First-principles data

Compound  System  Functional  Remark  Arrhenius activation energy of the reaction from the adsorbed state (250 °C) [eV]  Log10 of the rate constant of the reaction from the adsorbed state in s⁻¹ (250 °C)  Log10 of the reaction probability per collision (250 °C)
amorphous Al2O3 with 7.2 OH per nm²  reaction C2H3O2* + H2 → AcOH + H* at a full inhibitor layer of acetic acid (bound by AcOH + OH* → C2H3O2* + H2O; 5.4 per nm²), 1.11 nm² cell, gas at 10 Pa  transition-state theory on rev-vdW-DF2//r2SCAN+rVV10  r2SCAN+rVV10 missed its lab check on layers' densities and losses; one patch of a glass that a learned potential made; the reference surface relaxed to a lower form; the slab has a lower form  1.34  -2.6  -15.9